Computed values

1. monoclinic Ca₃Ce₂PuN₆ (space group C2/m, no. 12): r²SCAN valence band edge splitting ΔE<sub>v</sub> between spin channels 0.84 eV, onset of opposite-spin states above the bottom of the conduction band 0.14 eV